First-principles data

Q: What does transition-state theory on HSE06-D3(BJ)//r²SCAN+rVV10 give for the etch step H2O2(g) → H2O (near the surface, with no covalent bond to it) + O (on its neighbour Si and a further Si), with the surface's Si-Si parted (the first reaction of H2O2 near the Ge-Si back bond of (*Si)2(*SiH)GeH; Ge in place of the reacting Si atom) on Si(100)(2×1)-H, one H atop each dimer atom (1.18 nm² surface cell) (remark: r2SCAN+rVV10 missed its lab check on barriers; another bond may react more easily)?
A: The log10 of the rate of crossing the barrier in s⁻¹ (from the gas at 1 Torr, per free site, 25 °C) is -13.5, the log10 of the rate of crossing the barrier in s⁻¹ (from the gas at 1 Torr, per free site, 250 °C) is -6.8, the log10 of the rate of crossing the barrier in s⁻¹ (from the gas at 1 Torr, per free site, 600 °C) is -2.9, the log10 of the rate constant of crossing the barrier in s⁻¹ (from the adsorbed state, 25 °C) is -7.2 and the log10 of the rate constant of crossing the barrier in s⁻¹ (from the adsorbed state, 250 °C) is 1.0.